{"compound": "BiInTe3", "space_group": "R-3m", "method": "r2SCAN, of the electrons alone, at long wavelengths", "birefringence": 0.474, "index of refraction (n)": 4.474}
{"compound": "K2TiOF4", "space_group": "P4mm", "method": "r2SCAN, of the electrons alone, at long wavelengths", "birefringence": 0.273, "index of refraction (n)": 1.544}